Computed values

compound  symmetry  system  functional  remark  result
ordered Ge₀.₅Si₂.₅C  P3m1  -  r2SCAN  -  average DOS within approximately ±0.2 eV of the Fermi level 0.176 states/eV per atom
TaCu2  P6/mmm  (11-20) surface, 10.5 Å film  r²SCAN+SOC  -  average DOS within approximately ±0.2 eV of the Fermi level 0.707 states/eV per atom
NbPtCu  -  thin (112̄0)-oriented layer, about 9 Å thick  HSE06  -  average DOS within approximately ±0.2 eV of the Fermi level 0.678 states/eV per atom
Ag₂Al (001) surface  C2/c  11.5 Å film  HSE06  -  average DOS within approximately ±0.2 eV of the Fermi level 0.250 states/eV per atom
Sc₅Pt₄Zn  P4/mmm  -  mBEEF  -  average DOS within approximately ±0.2 eV of the Fermi level 0.506 states/eV per atom
MoIr₅ (010) surface  C2/m  7.7 Å film  N12  -  average DOS within approximately ±0.2 eV of the Fermi level 1.147 states/eV per atom
Ru₄Ir (101̄1) surface  R3̄m  9.2 Å film  LDA  -  average DOS within approximately ±0.2 eV of the Fermi level 1.305 states/eV per atom
CoGa₂Al₆ (101̄0) surface  P6̄2m  11.8 Å film  LDA  -  average DOS within approximately ±0.2 eV of the Fermi level 0.412 states/eV per atom
Ga₃Bi (0001) surface  P6₃/mmc  4.6 Å film  PBEsol  doubtful  average DOS within approximately ±0.2 eV of the Fermi level 0.455 states/eV per atom
Mo2CoB2  Immm  (100) surface, 7.9 Å film  r²SCAN+rVV10  doubtful: the cells may differ in a second way, such as a distortion that only some of them made, so their differences needn't come from the stated change  average DOS within approximately ±0.2 eV of the Fermi level 0.668 states/eV per atom
TiRu₃Al₂  -  thin (010)-oriented layer, about 13 Å thick ({110} on the underlying cubic axes), with Ga for the outermost Al  LDA  -  average DOS within approximately ±0.2 eV of the Fermi level 0.794 states/eV per atom
SnGe₈C (112̄0) surface  R3m  3.9 Å film  PBEsol  -  average DOS within approximately ±0.2 eV of the Fermi level 0.338 states/eV per atom
Ti₃Te₂  I4/mmm  free-standing 2D crystal, 3 layers  rVV10  -  average DOS within approximately ±0.2 eV of the Fermi level 0.986 states/eV per atom
Rh₂PdZn₃ (101) surface  P4/mmm  11.3 Å film  LDA  -  average DOS within approximately ±0.2 eV of the Fermi level 0.558 states/eV per atom
La₂NiAl₄Ge₂  I4/mmm  -  PBEsol  -  average DOS within approximately ±0.2 eV of the Fermi level 0.512 states/eV per atom; Hill shear modulus 56.83 GPa; Hill-averaged Young's modulus 139.2 GPa; elastic stiffness c11 155.2 GPa; elastic stiffness c12 52.32 GPa; elastic stiffness c13 37.98 GPa
MgPd5Zn2  I4/mmm  (100) surface, 4.1 Å film  vdW-DF-C09  -  average DOS within approximately ±0.2 eV of the Fermi level 0.182 states/eV per atom
La₃InSn₃ (001) surface  C2/m  14.7 Å film  r²SCAN+D3(BJ)  -  average DOS within approximately ±0.2 eV of the Fermi level 0.494 states/eV per atom
LaNiO₃ (010) surface  C2/c  10.9 Å film  HSE06  -  average DOS within approximately ±0.2 eV of the Fermi level 0.066 states/eV per atom; spin polarization near the Fermi level 100 %; largest atomic spin magnetic moment 1.166 μB
Au₂Cu (001) surface  I4/mmm  17.2 Å film  PBEsol  doubtful  average DOS within approximately ±0.2 eV of the Fermi level 0.274 states/eV per atom
MnCoPtGa  -  thin (110)-oriented layer, about 8 Å thick, with Fe for the outermost Co  r2SCAN  -  average DOS within approximately ±0.2 eV of the Fermi level 0.395 states/eV per atom; spin polarization near the Fermi level -12.92 %; largest atomic spin magnetic moment 4.114 μB
SiTe  P3̄m1  free-standing 2D crystal, 1 layer  r2SCAN  -  average DOS within approximately ±0.2 eV of the Fermi level 0.094 states/eV per atom
AuIn₂ (311) surface  Fm3̄m  5.9 Å film  PBEsol  -  average DOS within approximately ±0.2 eV of the Fermi level 0.563 states/eV per atom
Mg₃Ge₂ (101) surface  P4₃2₁2  9.9 Å film  optB86b-vdW  -  average DOS within approximately ±0.2 eV of the Fermi level 0.248 states/eV per atom
WMn₂Ga (110) surface  P4/mmm  8.4 Å film  HSE06  -  average DOS within approximately ±0.2 eV of the Fermi level 0.395 states/eV per atom; spin polarization near the Fermi level 3.02 %; largest atomic spin magnetic moment 3.570 μB